HSE06 run on Si dangling bond (backed by two Si and one O) near the interface of SiO2 on Si(001) (model 3), in the silicon, 0.8 Å away from interface 2 (remark: one site in one model; one charge is only metastable; this method failed its lab check) finished: vertical charge transition level above the Si VBM (charge -1 → 0) = 0.90 eV, relaxation energy after the vertical transition from charge -1 to 0 = 0.39 eV, mass-weighted distortion ΔQ (0/-1) = 6.1 amu^½ Å